Computed values

formula & system & method & remark & result \\
\hline
a-InZnO (In:Zn = 1:1) & In atom (bonded to 5 O; 3.34 Å from the defect) at an O vacancy (charge +2; the missing O was bonded to 3 In and 1 Zn; nearest metals Zn at 1.8 Å, In at 2.5 Å, In at 2.7 Å, In at 2.7 Å and Zn at 3.0 Å) & LAK on r2SCAN geometries & such values missed their lab check, which had only other elements; a learned potential made the glass; includes a lasting rearrangement of the glass & ¹¹⁵In C_Q -98 MHz \\
amorphous In-Ga oxide (In:Ga = 1:2) & In atom (with a share of the trapped electrons; neighbours O at 2.06, 2.13, 2.15 and 2.45 Å; nearest metal Ga at 2.82 Å; 1.82 Å from the defect) at an O vacancy (charge 0; the missing O was bonded to 2 In and 2 Ga; nearest metals Ga at 1.5 Å, In at 1.8 Å, In at 2.2 Å, Ga at 2.5 Å and Ga at 3.7 Å) & r2SCAN meta-GGA & such values missed their lab check, which had only other elements; a learned potential made the glass & ¹¹⁵In C_Q 358 MHz; asymmetry ηQ of the quadrupole coupling tensor 0.61 \\
amorphous In-Zn oxide (In:Zn = 2:1) & In atom (bonded to 5 O; 3.67 Å from the defect) at an O vacancy with one H 2.7 Å away (charge -1; as H on metal; the missing O was bonded to 3 In and 1 Zn; the metals nearest to the vacant site are In at 1.5 Å, In at 2.1 Å, Zn at 2.2 Å, In at 2.4 Å and In at 3.7 Å) & r2SCAN meta-GGA & such values missed their lab check, which had only other elements; a learned potential made the glass; it may ionize in a larger cell; metals trap two of the electrons, and in HSE06 such forms are almost never as stable as charge +1 & ¹¹⁵In C_Q 217 MHz; asymmetry ηQ of the quadrupole coupling tensor 0.44 \\
In-Ga-Zn oxide (amorphous, 1:1:4 metal atomic ratio) & In atom (bonded to 6 O; 3.74 Å from the defect) at interstitial H (charge +1; as a hydroxyl; nearest metals Zn at 2.4 Å, Zn at 2.5 Å, Zn at 2.5 Å, Zn at 2.7 Å and In at 3.2 Å) & r2SCAN meta-GGA & such values missed their lab check, which had only other elements; a learned potential made the glass & ¹¹⁵In C_Q 43 MHz; asymmetry ηQ of the quadrupole coupling tensor 0.63 \\
amorphous In-Ga-Zn oxide (In:Ga:Zn = 3:2:1) & In atom (bonded to 5 O; to 6 O without the defect; 3.71 Å from the defect) at an O vacancy holding one H (charge -1; as H on metal; the missing O was bonded to 2 In and 1 Ga; nearest metals In at 1.9 Å, In at 2.1 Å, Ga at 2.4 Å, Ga at 3.3 Å and Ga at 3.4 Å) & r2SCAN meta-GGA & such values missed their lab check, which had only other elements; a learned potential made the glass; it may ionize in a larger cell; metals trap two of the electrons, and in HSE06 such forms are almost never as stable as charge +1 & ¹¹⁵In C_Q 220 MHz; asymmetry ηQ of the quadrupole coupling tensor 0.77 \\
amorphous In-Ga oxide (In:Ga = 2:1) & In atom (bonded to 5 O at 2.03 to 2.17 Å), defect-free, quenched sample 7 & r2SCAN meta-GGA & such values missed their lab check, which had only other elements; a learned potential made the glass & ¹¹⁵In C_Q -228 MHz; asymmetry ηQ of the quadrupole coupling tensor 0.41 \\
non-crystalline In2O3 & In atom (bonded to 6 O; 2.99 Å from the defect) at interstitial H (charge +1; as a hydroxyl; nearest metals In at 2.5 Å, In at 2.6 Å, In at 2.7 Å, In at 2.8 Å and In at 3.0 Å) & LAK on r2SCAN geometries & such values missed their lab check, which had only other elements; a learned potential made the glass & ¹¹⁵In C_Q -233 MHz \\
amorphous In-Ga-Zn oxide (In:Ga:Zn = 10:1:1) & In atom (bonded to 6 O at 2.09 to 2.58 Å), defect-free, quenched sample 6 & r2SCAN meta-GGA & such values missed their lab check, which had only other elements; a learned potential made the glass & ¹¹⁵In C_Q 286 MHz; asymmetry ηQ of the quadrupole coupling tensor 0.39 \\
In-Ga-Zn oxide (amorphous, 2:1:1 metal atomic ratio) & In atom (bonded to 5 O; 2.15 Å from the defect) at an O vacancy with one H 3.7 Å away (charge -1; as H on metal; the missing O was bonded to 1 In, 1 Ga and 1 Zn; the metals nearest to the vacant site are In at 2.2 Å, In at 2.6 Å, Ga at 3.3 Å, Zn at 3.6 Å and Ga at 3.8 Å) & LAK on r2SCAN geometries & such values missed their lab check, which had only other elements; a learned potential made the glass; it may ionize in a larger cell; metals trap two of the electrons, and in HSE06 such forms are almost never as stable as charge +1; includes a lasting rearrangement of the glass & ¹¹⁵In C_Q 298 MHz \\
In-Ga-Zn oxide (amorphous, 2:1:3 metal atomic ratio) & In atom (bonded to 5 O; 3.66 Å from the defect) at interstitial H (charge -1; as H on metal; nearest metals Zn at 1.6 Å, Zn at 1.7 Å, Ga at 2.5 Å, Zn at 2.5 Å and Ga at 3.0 Å) & HSE06 on r2SCAN geometries & such values missed their lab check, which had only other elements; a learned potential made the glass; usually not the lowest form at this charge & ¹¹⁵In C_Q 216 MHz \\
a-InZnO (In:Zn = 1:2) & In atom (bonded to 6 O at 2.11 to 2.27 Å) (the lower in coupling of 2 such), sample 3, generated by quenching, no defect introduced & HSE06 on r2SCAN geometries & such values missed their lab check, which had only other elements; a learned potential made the glass; the sign means little, as η is near 1 & ¹¹⁵In C_Q 65 MHz \\
In-Ga-Zn oxide (amorphous, 1:3:6 metal atomic ratio) & In atom (bonded to 6 O; 3.80 Å from the defect) at an O vacancy (charge 0; the missing O was bonded to 2 Ga and 1 Zn; nearest metals Ga at 1.0 Å, Ga at 2.0 Å, Zn at 2.4 Å, Zn at 3.1 Å and Zn at 3.6 Å) & LAK on r2SCAN geometries & such values missed their lab check, which had only other elements; a learned potential made the glass & ¹¹⁵In C_Q 219 MHz \\